DFT results

When the band of the torsion of CH3 bonded to N (mixed with the skeletal bend at N bonded to two C, Hf and Ru; rock of CH3 bonded to N; the higher in wavenumber of 2 such; one mode per cell) at the reacting site after the step Hf(NMe2)4 → Hf(NMe2)3* + NMe2* on bare Ru(0001) (1.0 nm² cell) is calculated with r2SCAN+rVV10 (remark: such values missed their lab check in r2SCAN+rVV10; the product may have lower forms), the harm. freq. is 438 cm^-1 and the harmonic wavenumber ν̃ of the deuterated analogue (D instead of H) is 380 cm^-1. When the band of the antisymmetric C-H stretch of CH3 bonded to C (the higher in wavenumber of 2 such; one mode per cell) at the reacting site after the step EtSH → SEt* + H* (EtSH dissociates at a bond to H) on pristine Cu(111) (slab model with a cell area of 0.9 nm²) is calculated with r2SCAN+rVV10 (remark: such values missed their lab check in r2SCAN+rVV10; the product may have lower forms), the harm. freq. is 3099 cm^-1, the Morse-corrected vibrational frequency is 2970 cm^-1 and the harmonic wavenumber ν̃ of the deuterated analogue (D instead of H) is 2295 cm^-1. When the band of the rock of CH2 bonded to C and Si (the lower in wavenumber of 2 such; one mode per cell) at the reacting site after the step O-H* + Si(nPr)(OMe)3 → O-Si(nPr)(OMe)2* + MeOH on α-cristobalite SiO2(101) with 4.9 single silanols per nm² (1.6 nm² cell) is calculated with DFT (PBEsol) (remark: such values missed their lab check in r2SCAN+rVV10; the product may have lower forms), the harm. freq. is 685 cm^-1. We ran HSE06 at r2SCAN's lattice on a nitrogen–vacancy defect pair (N(O)–Vac(O)) in alpha-aluminium oxide (charge -1, C1 symmetry, local vibrational mode: the only one) (remark: its lab check passed, but had no case like this) and found that its harm. freq. is 929 cm^-1. When the band of the Si-N stretch of NH2 bonded to Si (mixed with the motion of the slab's own bonds; rock of NH2 bonded to Si; one mode per cell) at the reacting site after the step N-MoF5* + N2H4 → N-MoF4(NHNH2)* + HF (earlier: MoF6 binds at N-H and loses F as HF; one surface proton had also moved) on β-Si₃N₄(0001) with NH₂ and NH coverages of 6.0 and 6.0 nm⁻² (slab model with a cell area of 1.5 nm²) is calculated with DFT (PBEsol) (remark: such values missed their lab check in r2SCAN+rVV10; the product may have lower forms), the harm. freq. is 885 cm^-1. When a silicon–fluorine defect pair (Si(Hf)–Fᵢ) in monoclinic hafnium dioxide (P2₁/c, No. 14) (charge -1, C1 symmetry, local vibrational mode: the 2nd highest of 4, mainly a stretch of O-Si) is calculated with PBEsol at r2SCAN's lattice (remark: its lab check passed, but had no case like this), the harm. freq. is 1014 cm^-1. We ran rev-vdW-DF2 on the band of the rock of BH2 bonded to two Si (one mode per cell) at the reacting site after the step BH3(g) + H* → BH2* + H2(g) (at a surface Si atom) on H-terminated Si(001)-(2×1) (slab model with a cell area of 2.4 nm²) (remark: the product may have lower forms) and found that its harm. freq. is 541 cm^-1. When a chlorine–magnesium defect pair (Cl(C)–Mg(Si)) in 4H-carborundum (P6₃mc, No. 186) (4H polytype, charge -1, C1 symmetry, local vibrational mode: the only one, mostly of atoms other than the defect's Mg) is calculated with DFT (r2SCAN) (remark: may lie within the host's longitudinal optical band), the harm. freq. is 966 cm^-1. When Al on Ga's site next to interstitial Ga in β-Ga2O3 (C2/m) (charge +1, at a 4-fold site of Ga, Cs symmetry, local vibrational mode: the only one) is calculated with RPBE at r2SCAN's lattice (remark: its lab check passed, but had no case like this; the structure may be metastable in r2SCAN), the harm. freq. is 884 cm^-1. When gaseous GaO2 (name: gallium dioxide) is calculated with ωB97X-D3(BJ), the harm. freq. (mode 1/4, ascending) is 182 cm^-1, the harm. freq. (mode 2/4, ascending) is 196 cm^-1, the harm. freq. (mode 3/4, ascending) is 659 cm^-1 and the harm. freq. (mode 4/4, ascending) is 975 cm^-1. We ran r2SCAN+rVV10 on the band of the Si-H stretch of SiH3 bonded to Si (one mode per cell) at the reacting site after the step SiH4(g) → SiH3* + H* (at the two atoms of one dimer (bare Si and bare Si)) on clean Si0.25Ge0.75(001)-2×1 (slab model with a cell area of 2.5 nm²) (remark: the product may have lower forms) and found that its harm. freq. is 2203 cm^-1, its Morse-corrected vibrational frequency is 2126 cm^-1 and its harmonic wavenumber ν̃ of the deuterated analogue (D instead of H) is 1590 cm^-1. We ran r2SCAN+rVV10 on the band of the twist of CH2 bonded to C and N (mixed with the wag of CH2 bonded to C and N; the higher in wavenumber of 2 such; one mode per cell) at the reacting site after the step O-H* + Hf(NEtMe)4 → O-Hf(NEtMe)3* + HNEtMe on Ge(100)-(2×1) with 0.5 ML OH and 0.5 ML H (one of each on every dimer, OH all on one side of the row) (slab model with a cell area of 1.3 nm²) (remark: the product may have lower forms) and found that its harm. freq. is 1332 cm^-1. We ran DFT (r2SCAN) on a vacancy of C next to interstitial H in C (Fd-3m) (charge -1, C3v symmetry, local vibrational mode: the 2nd highest of 2, a bend or wag of H across its bond to C, 2-fold degenerate) and found that its harm. freq. is 1388 cm^-1 and its harmonic frequency from the reduced set of displacements used to compare functionals is 1393 cm^-1. When gaseous RuClBr2 (name: dibromochlororuthenium) is calculated with ωB97X-D3(BJ), the harm. freq. (mode 1/6, ascending) is 64 cm^-1, the harm. freq. (mode 2/6, ascending) is 69 cm^-1, the harm. freq. (mode 3/6, ascending) is 91 cm^-1, the harm. freq. (mode 4/6, ascending) is 280 cm^-1, the harm. freq. (mode 5/6, ascending) is 320 cm^-1 and the harm. freq. (mode 6/6, ascending) is 424 cm^-1. We ran r2SCAN+rVV10 on the band of the torsion of OH bonded to Zr (3 modes per cell) on hydroxylated monoclinic ZrO2(-111), with 2.3 terminal OH, 2.3 bridging OH and 2.3 H2O per nm² (1.3 nm² cell) (remark: such values missed their lab check in r2SCAN+rVV10) and found that its mean harmonic wavenumber weighted by IR intensity is 575 cm^-1 and its harmonic wavenumber ν̃ of the deuterated analogue (D instead of H) is 429 cm^-1. When F on O's site next to interstitial H in anatase TiO2 (I41/amd) (charge +2, C1 but nearly Cs symmetry, local vibrational mode: the highest of 2, mainly a stretch of O-H) is calculated with RPBE at r2SCAN's lattice (remark: the defect's name may not fit its relaxed structure), the harm. freq. is 3503 cm^-1. When a boron–zinc defect pair (B(Ga)–Zn(Ga)) in wurtzite gallium(III) nitride (charge -1, C1 symmetry, local vibrational mode: the highest of 8) is calculated with HSE06 at r2SCAN's lattice, the harm. freq. is 814 cm^-1. When the band of the rock of OH2 bonded to Zn (mixed with the wag of OH2 bonded to Zn; bend of OH bonded to three Zn; 4 modes per cell) on hydroxylated (101̄0) surface of wurtzite ZnO (3.0 terminal OH/nm², 3.0 bridging OH/nm², 3.0 H₂O/nm²) (slab model with a cell area of 1.3 nm²) is calculated with r2SCAN+rVV10 (remark: such values missed their lab check in r2SCAN+rVV10), the mean harmonic wavenumber weighted by IR intensity is 1026 cm^-1 and the harmonic wavenumber ν̃ of the deuterated analogue (D instead of H) is 736 cm^-1. When gaseous IrOF⁻ (doublet, anion of: fluorooxoiridium) is calculated with ωB97X-D3(BJ), the harm. freq. (mode 1/4, ascending) is 61 cm^-1, the harm. freq. (mode 2/4, ascending) is 64 cm^-1, the harm. freq. (mode 3/4, ascending) is 577 cm^-1 and the harm. freq. (mode 4/4, ascending) is 1000 cm^-1. When gaseous NI3⁺ (doublet, cation of: nitrogen triiodide) is calculated with ωB97X-D3(BJ), the harm. freq. (mode 1/6, ascending) is 110 cm^-1, the harm. freq. (mode 2/6, ascending) is 111 cm^-1, the harm. freq. (mode 3/6, ascending) is 187 cm^-1, the harm. freq. (mode 4/6, ascending) is 223 cm^-1, the harm. freq. (mode 5/6, ascending) is 702 cm^-1 and the harm. freq. (mode 6/6, ascending) is 703 cm^-1. We ran DFT (r2SCAN) on a silicon–silicon defect pair (Si(As)–Si(Ga)) in zinc-blende gallium(III) arsenide (F4̄3m, No. 216) (charge 0, C3v symmetry, local vibrational mode: the 2nd highest of 4, 2-fold degenerate) and found that its harm. freq. is 389 cm^-1, its harmonic wavenumber for a supercell of 64 lattice sites with single-k-point sampling is 395 cm^-1 and its mode wavenumber in the harmonic approximation when both Si atoms in the defect are ³⁰Si rather than ²⁸Si is 378 cm^-1. When the band of the wag of NH2 bonded to Al and Mo (mixed with the twist of NH2 bonded to Al and Mo; one mode per cell) at the reacting site after the step N-H* + MoO2Cl2 → N-MoO2Cl* + HCl on AlN(101̄0) with NH₂ and H coadsorbed one per site on all first-layer Al and N atoms respectively (slab model with a cell area of 0.9 nm²) is calculated with DFT (PBEsol) (remark: the product may have lower forms), the harm. freq. is 914 cm^-1. When gaseous ZnHBr⁺ (doublet, cation of: bromohydridozinc) is calculated with ωB97X-D3(BJ), the harm. freq. (mode 1/4, ascending) is 210 cm^-1, the harm. freq. (mode 2/4, ascending) is 296 cm^-1, the harm. freq. (mode 3/4, ascending) is 323 cm^-1 and the harm. freq. (mode 4/4, ascending) is 2053 cm^-1. We ran DFT (r2SCAN) on a vacancy–hydrogen defect pair (Vac(Si)–Hᵢ) in zinc-blende SiGe (an ordered alloy, charge +1, C3v symmetry, local vibrational mode: the 2nd highest of 2, a bend or wag of H across its bond to Ge, 2-fold degenerate) (remark: a nearby empty level may soften the modes too much; the cell may be too small) and found that its harm. freq. is 542 cm^-1 and its harmonic wavenumber for a supercell of 64 lattice sites with single-k-point sampling is 553 cm^-1.